Calculations on Nb_Hf-V_O in monoclinic hafnium dioxide (P21/c) (charge +2, spin 1/2, on the O site with 3 Hf at a mean 2.08 Å, about C1 symmetry, nucleus: O with 3 Hf at 2.17 to 2.24 Å and 1 Nb at 2.18 Å, 2.18 Å from the atom with the most spin) with HSE06 hybrid DFT yield a principal ¹⁷O hyperfine value (smallest in size) of -4.46 MHz, a principal ¹⁷O hyperfine value (middle in size) of -4.53 MHz, a principal ¹⁷O hyperfine value (largest in size) of -11.4 MHz and a core-polarization part of the isotropic ¹⁷O hyperfine coupling of 1.23 MHz.
Calculations on Ga_Al-Si_Al in theta-aluminium oxide (C2/m) (charge 0, spin 1/2, on the Al site with 4 O at a mean 1.77 Å and the Al site with 4 O at a mean 1.77 Å, about C1 symmetry, nucleus: O with 2 Al at 1.82 to 1.83 Å and 1 Ga at 1.84 Å, 3.34 Å from the atom with the most spin) with HSE06 hybrid DFT (remark: this charge is never the stable one) yield a principal ¹⁷O hyperfine value (smallest in size) of -77.3 MHz, a principal ¹⁷O hyperfine value (middle in size) of -77.6 MHz, a principal ¹⁷O hyperfine value (largest in size) of -103 MHz and a core-polarization part of the isotropic ¹⁷O hyperfine coupling of 5.64 MHz.